Calculated properties

We ran GGA-PBEsol on TiVGe2Si2 [C2] and found that its cell volume per atom is 14.0 Å^3/atom.
We ran SevenNet-0 (machine-learned potential) on Li2ScInO4 [I-4m2] and found that its elastic stiffness constant C44 is 64.55 GPa, its Poisson's ratio (Voigt–Reuss–Hill average) is 0.266, its aggregate compressional wave velocity VP is 6.061 km/s, its shear sound speed (polycrystalline) is 3.421 km/s and its Debye temperature from elastic constants is 511.4 K.
We ran WC on a CuYOS(11-20) slab [R3m] (7.6 Å thick) and found that its conduction band minimum below the vacuum level is 2.41 eV.
When the (11-20) face of InGaZnO4 (IGZO) [R3m] (5.0 Å thick) is calculated with GGA-PBE, the conduction band minimum below the vacuum level is 4.75 eV.
When Sc2AlGaO6 [R3] is calculated with SevenNet-0 (machine-learned potential), the formation enthalpy is -2.98 eV per atom.
We ran optB88-vdW on a nanosheet of Cu2WS4 (copper tungsten sulfide) [P-42m] (2-layer) and found that its conduction band minimum below the vacuum level is 4.47 eV.
We ran DFT-LDA on a zinc-blende boron phosphide(110) slab [F-43m] (9.6 Å thick) and found that its ionization potential (IP) is 5.70 eV.
When an ordered In0.5Ga0.5As(010) slab [Cm] (8.4 Å thick) is calculated with DFT-LDA, the ionization potential (IP) is 5.02 eV.
When an ordered PbS0.2Se0.8(110) slab [I4/mmm] (12.1 Å thick) is calculated with GGA-PBEsol, the calculated smallest valence-to-conduction band gap at the same k-point is 0.850 eV.
We ran PW91 on a nanosheet of PdNb2Se3S3 (remark: doubtful: it includes the strain energy of another functional's geometry) and found that its formation enthalpy is -0.76 eV per atom.
We ran GGA-PBE on a Na2La2Sb2O(100) slab [Imm2] (9.4 Å thick) and found that its average nearest-neighbor distance is 2.687 Å, its height difference between the highest and lowest nuclei in the film is 7.363 Å and its minimum distance between any two atoms is 2.187 Å.
We ran GGA-PBEsol on a TiSnO4(100) slab [I-4m2] (3.8 Å thick) and found that its calculated smallest valence-to-conduction band gap at the same k-point is 3.315 eV.